orthorhombic ZnVCrO4 (Imma, #74)
functional: PBE+U
energy of formation: -2.31 eV per atom

WZrS2Se2 (Pm)
functional: PET-OMat-S (machine-learned potential)
remark: doubtful: it includes the strain energy of another functional's geometry
energy of formation: -0.90 eV per atom

orthorhombic ZrAlB4 (Pmmm, #47)
functional: PET-OMat-S (machine-learned potential)
energy of formation: -0.44 eV per atom

monoclinic HfZr2Se6 (C2/m, #12)
functional: SevenNet-l3i5+D3(BJ) (machine-learned potential)
energy of formation: -1.33 eV per atom